DFT results

At the PET-OMat-S (machine-learned potential) level, the Ta-Pt-Ni compound Ta<sub>2</sub>Pt<sub>4</sub>Ni<sub>3</sub> [C2/m, no. 12] shows a volume per atom of 14.4 Å³/atom.
At the PET-OMAD-S (machine-learned potential) level, a substitutional aluminum impurity at the cadmium site in magnesium cadmium zinc sulfide MgCdZn<sub>2</sub>S<sub>4</sub> [P3m1, no. 156] (on 1 of 4 sublattice sites) shows a substitution energy E<sub>sub</sub> of -0.63 eV.
At the HISS+SOC level, the (100) surface of cesium lithium antimonide CsLi<sub>2</sub>Sb [Pmmn, no. 59] (19.1 Å thick) shows a theoretical E<sub>g</sub>^dir of 1.693 eV.
At the DFT (r2SCAN) level, SrRh2B2N [I4/mmm] shows a near-Fermi-level density of states (DOS, window half-width ≈ 0.4 eV) of 0.253 states/eV per atom.
According to hybrid DFT (HSE06), Ga<sub>2</sub>Al<sub>3</sub>As<sub>3</sub>Sb<sub>2</sub> [I-4m2, no. 119] has a volume per atom of 25.4 Å³/atom.
According to SevenNet-0 (machine-learned potential), V3PtS7Te [R3m] has a ΔE<sub>f</sub> of -0.70 eV per atom.
At the rev-vdW-DF2 level, the neutral arsenic vacancy (3-fold site) in arsenic selenide [C2/m, no. 12] (simulation box of 30 atoms) (remark: doubtful: the cell's symmetry or starting geometry may have kept it from a lower structure) shows an average outward breathing displacement of the defect's nearest neighbours of -0.077 Å and a greatest distance moved by any host atom of 0.667 Å.
According to r²SCAN+SOC, the (11-20) surface of Nb4InC2P [P-6m2] (8.0 Å film) has a work function of 3.79 eV.
According to hybrid DFT (HSE06), a substitutional silicon impurity at the cobalt site in Ta-Co compound Ta<sub>2</sub>Co [I4/mcm, no. 140] (on 1 of 8 sublattice sites) has a near-Fermi-level density of states (DOS, window half-width ≈ 0.4 eV) of 0.635 states/eV per atom.
According to hybrid DFT (HSE06), Ti substituting for Y in SrYF5 [C2/c] (1 in 4) (remark: doubtful: two programs disagree under PBEsol) has a substitution energy E<sub>sub</sub> of 3.16 eV.
At the DFT (r2SCAN) level, the Hf-Zr-Co compound HfZr<sub>2</sub>Co<sub>3</sub> [P-3m1, no. 164] shows a spin polarisation in the vicinity of the Fermi level of 58.97 %.
At the MACE-MPA-0 (machine-learned potential) level, a substitutional aluminum impurity at the nickel site in hafnium nickel phosphide HfNiP [P-6m2, no. 187] (on 1 of 12 sublattice sites) shows a substitution energy E<sub>sub</sub> of 1.94 eV.
At the PET-OMat-S (machine-learned potential) level, a substitutional niobium impurity at the zirconium site (11-fold site) in Zr-Au-Bi compound Zr<sub>6</sub>AuBi<sub>2</sub> [P31m, no. 157] (on 1 of 18 sublattice sites) shows a substitution energy E<sub>sub</sub> of 1.11 eV.
According to DFT (r2SCAN), the cesium rubidium calcium hydride CsRbCa<sub>2</sub>H<sub>6</sub> [Fm-3m, no. 225] has a volume per atom of 19.0 Å³/atom.
According to DFT (PBEsol), Cr substituting for Fe in MgFeC2O6 [R-3] (1 in 4) has a near-Fermi-level density of states (DOS, window half-width ≈ 0.4 eV) of 0.335 states/eV per atom, a spin polarisation in the vicinity of the Fermi level of -58.57 %, a net spin magnetization integrated over the cell of 15.18 μ_B and a maximum local spin moment of 3.398 μ_B.
According to hybrid DFT (HSE06), Fe substituting for Ru in Ru3Ir [P63/mmc] (1 in 18) has a substitution energy E<sub>sub</sub> of 0.05 eV.
According to DFT (r2SCAN), HfTi3Au4 [Fmm2] has a magnetic moment of 0.50 Bohr magnetons per atom.
At the GAM level, the (001) surface of rubidium vanadium selenide Rb<sub>2</sub>VSe<sub>5</sub> [C2, no. 5] (14.8 Å thick) (remark: not the ground state) shows a near-Fermi-level density of states (DOS, window half-width ≈ 0.2 eV) of 0.298 states/eV per atom, a spin polarisation in the vicinity of the Fermi level of -3.03 % and a maximum local spin moment of 0.012 μ_B.
At the rev-vdW-DF2 level, a substitutional indium impurity at the tin site in tin germanide SnGe<sub>4</sub> [I4<sub>1</sub>/a, no. 88] (on 1 of 6 sublattice sites) (remark: doubtful: it includes the strain energy of another functional's geometry) shows a substitution energy E<sub>sub</sub> of 0.35 eV.
At the DFT (r2SCAN) level, SnGe<sub>5</sub>Si<sub>2</sub> [Amm2, no. 38] shows a theoretical E<sub>gap</sub> (HOMO-LUMO) of 0.000 eV.
According to DFT (r2SCAN), the Fe-Co-Pt compound Fe<sub>3</sub>Co<sub>3</sub>Pt<sub>2</sub> [Fmmm, no. 69] (remark: doubtful: it relaxed to a cell whose proportions differ from the given one's by over 8%) has a bulk modulus B<sub>0</sub> of 194 GPa.
At the DFT (r2SCAN) level, Mn substituting for Mg (site 1 of 2) in Mg3Pt12Ge [P4/mmm] (1 in 6) shows a unit-cell edge length a of 3.928 Å, a unit-cell edge length c of 15.68 Å, a doped-site bond distance d<sub>avg</sub>, averaged over the 12 nearest neighbours of 2.762 Å and a relative change in volume per atom of -0.190 %.
According to DFT (r2SCAN), the (110) surface of Sc-Pt-In compound Sc<sub>4</sub>PtIn<sub>3</sub> [P4/mmm, no. 123] (9.1 Å thick) has a theoretical band gap of 0.00 eV.
According to DFT (r2SCAN), the lanthanum rhodium phosphide La<sub>3</sub>Rh<sub>9</sub>P<sub>2</sub> [P-3m1, no. 164] has a unit-cell edge length a of 6.154 Å and a unit-cell edge length c of 7.414 Å.